First-principles data

Task: estimate the PBEsol result for Rb5CuO2Te (P4/mmm).
Answer: shear modulus (Hill average) 9.39 GPa, Young's modulus (Hill average) 24.68 GPa, elastic constant C11 40.54 GPa, elastic constant C12 8.85 GPa and elastic constant C13 14.17 GPa

Task: estimate the SevenNet-l3i5 (machine-learned potential) result for orthorhombic SbNO (#24).
Answer: shear modulus (Hill average) 11.31 GPa, Young's modulus (Hill average) 29.04 GPa, Poisson's ratio (Hill average) 0.284, longitudinal speed of sound in a polycrystal 3.023 km/s, transverse speed of sound in a polycrystal 1.659 km/s and elastic Debye temperature 201.4 K

Task: estimate the PET-OMat-S (machine-learned potential) result for Ba6Zn2GaIn3 (Immm).
Answer: shear modulus (Hill average) 10.30 GPa, Young's modulus (Hill average) 26.95 GPa, Poisson's ratio (Hill average) 0.308, longitudinal speed of sound in a polycrystal 2.707 km/s, transverse speed of sound in a polycrystal 1.426 km/s and elastic Debye temperature 142.0 K

Task: estimate the rev-vdW-DF2 result for Ca2PbCl6 (P-31m).
Answer: shear modulus (Hill average) 8.85 GPa, Young's modulus (Hill average) 22.77 GPa, elastic constant C11 45.99 GPa, elastic constant C12 13.66 GPa and elastic constant C13 9.88 GPa

Q: What does MACE-MPA-0 (machine-learned potential) give for VNbTiRu3 (P4mm)?
A: The shear modulus (Hill average) is 74.54 GPa, the Young's modulus (Hill average) is 200.9 GPa, the elastic constant C11 is 363.1 GPa, the elastic constant C12 is 131.3 GPa, the elastic constant C13 is 157.8 GPa and the elastic constant C33 is 356.7 GPa.

Task: estimate the SevenNet-0 (machine-learned potential) result for rhombohedral Sc<sub>4</sub>Ag<sub>2</sub>AuAl (#166).
Answer: shear modulus (Hill average) 12.21 GPa, Young's modulus (Hill average) 34.84 GPa, elastic constant C11 99.30 GPa, elastic constant C12 69.44 GPa, elastic constant C13 64.65 GPa and elastic constant C33 118.3 GPa

Q: What does PBEsol give for trigonal CsK<sub>2</sub>F<sub>3</sub> (#164)?
A: The shear modulus (Hill average) is 15.43 GPa, the Young's modulus (Hill average) is 39.54 GPa, the elastic constant C11 is 49.13 GPa, the elastic constant C12 is 18.57 GPa and the elastic constant C13 is 22.29 GPa.

Q: What does SevenNet-l3i5 (machine-learned potential) give for Er2NO (R-3m) (remark: not the ground state)?
A: The shear modulus (Hill average) is 90.56 GPa, the Young's modulus (Hill average) is 230.2 GPa, the elastic constant C11 is 294.3 GPa, the elastic constant C12 is 110.0 GPa, the elastic constant C13 is 108.2 GPa and the elastic constant C33 is 267.0 GPa.